We ran DD-PBE0 on HSE06 geometries on the Au_Si–Na_i complex in diamond cubic Si (space group Fd-3m, No. 227) (charge +1, spin 1/2, about Cs symmetry, nucleus: Si with 4 Si at 2.35 to 2.36 Å, 3.77 Å from the atom with the most spin, mean of 2 alike) (remark: the ground state is unsure; the isotropic part lacks core polarization) and found that its isotropic ²⁹Si hyperfine coupling a is -14.4 MHz and its axial ²⁹Si hyperfine coupling b (A∥ = a + 2b) is -4.47 MHz.
We ran PBEsol on HSE06 geometries on the Cl_C–Ti_Si complex in 4H-SiC (space group P63mc, No. 186) (4H polytype, charge +2, spin 1/2, on the quasi-cubic site of C and the quasi-cubic site of Si, about Cs symmetry, nucleus: Si with 3 C at 1.82 to 1.83 Å and 1 Cl at 2.28 Å, 3.9 Å from the atom with the most spin, mean of 2 alike) (remark: the isotropic part lacks core polarization) and found that its isotropic ²⁹Si hyperfine coupling a is -16.8 MHz and its axial ²⁹Si hyperfine coupling b (A∥ = a + 2b) is -2.93 MHz.